Q: What does transition-state theory on HSE06-D3(BJ)//r2SCAN+rVV10 with a CCSD(T) cluster correction give for the etch step (*O)2(*SiCl)SiCl + Cl(g) → (*O)2SiCl2 + *SiCl• (Cl• breaking the Si-Si dimer bond; O inserted in two of its back bonds) on Si(100)-(2×1), with one Cl on each dimer atom (1.18 nm² cell) (remark: this method missed its lab check on barriers; a lower path may exist; its electronic state is in doubt; semilocal DFT tends to lower or remove radicals' barriers; without the halogen atom's spin-orbit coupling)?
A: The base-10 logarithm of the forward rate per unoccupied site in s⁻¹, from the gas at 1 Torr, 25 °C is -6.0, the base-10 logarithm of the forward rate per unoccupied site in s⁻¹, from the gas at 1 Torr, 250 °C is -1.5 and the base-10 logarithm of the forward rate per unoccupied site in s⁻¹, from the gas at 1 Torr, 600 °C is 0.9.

Q: What does transition-state theory on rev-vdW-DF2//r2SCAN+rVV10 give for the etch step (*Ge)2(*GeF)GeF + H2O(g) → (*Ge)2(*GeF)Ge(OH) + HF(g) (H2O replacing F) on fluorine-passivated Ge(100)-2×1 surface with one fluorine atom on each dimer atom (supercell cross-section 1.28 nm²) (remark: r2SCAN+rVV10 missed its lab check on barriers; the products lie above the transition state)?
A: The log10 of the forward rate per vacant site (s⁻¹) from the gas at a reactant partial pressure of 1 Torr and 25 °C is 2.9, the log10 of the forward rate per vacant site (s⁻¹) from the gas at a reactant partial pressure of 1 Torr and 250 °C is 2.4, the log10 of the forward rate per vacant site (s⁻¹) from the gas at a reactant partial pressure of 1 Torr and 600 °C is 2.3, the log10 of the rate constant in s⁻¹ for passage from the adsorbed state through the TS at 25 °C is 3.4, the log10 of the rate constant in s⁻¹ for passage from the adsorbed state through the TS at 250 °C is 7.0 and the log10 of the rate constant in s⁻¹ for passage from the adsorbed state through the TS at 600 °C is 8.9.

Task: estimate the transition-state theory on RPBE//r2SCAN+rVV10 result for the etch step (*O)2SiF2 + CF3(g) → (*O)SiF2(CF3) + *O• (CF3• breaking the Si-O back bond, from the Si side; once the site has reacted with 1 HF) on α-cristobalite SiO2(101) with a surface F concentration of 4.9 × 10¹⁴ atoms/cm² (supercell cross-section 1.63 nm²) (remark: r2SCAN+rVV10 missed its lab check on barriers; a lower path may exist; semilocal DFT tends to lower or remove radicals' barriers).
Answer: log10 of the forward rate per vacant site (s⁻¹) from the gas at a reactant partial pressure of 1 Torr and 25 °C -40.5, log10 of the forward rate per vacant site (s⁻¹) from the gas at a reactant partial pressure of 1 Torr and 250 °C -22.3 and log10 of the forward rate per vacant site (s⁻¹) from the gas at a reactant partial pressure of 1 Torr and 600 °C -12.4